formula	symmetry	system	functional	remark	result
4H-SiC	P63mc	S on C's site next to interstitial H, 4H polytype, charge +1, Cs symmetry	PBEsol at r²SCAN's lattice	-	d$_{min}$(H–Si) at the defect 1.528 angstrom
c-elemental silicon	-	H$_{i}$, defect charge -1, point group C3v	PBEsol at r²SCAN's lattice	may depend on the cell's size and k-points	H–Si bond length at the defect 1.758 angstrom
zinc-blende Si$_{0.5}$Ge$_{0.5}$	-	H$_{i}$–Sn$_{Ge}$ pair, chemically ordered alloy, defect charge -1, point group C_3v	DFT-r2SCAN	the cell may be too small	H–Si bond length at the defect (64-site supercell, single k-point) 1.584 angstrom; total magnetic moment (spin contribution) 0 Bohr magnetons